DFT results

crystal & space group & theory & total magnetic moment per atom [Bohr magnetons per atom] \\
\hline
AuO2 & P4_2/mnm & r2SCAN meta-GGA & 0.00 \\